Simulation summary

Calculations on orthorhombic Ti₂NbCo₆Ga₃ [Immm] with LDA (remark: doubtful: it includes the strain energy of another functional's geometry) yield a mixing energy relative to TiCo₂Ga and NbCo₂Ga in the Fm-3m structure of 4.631 meV per atom.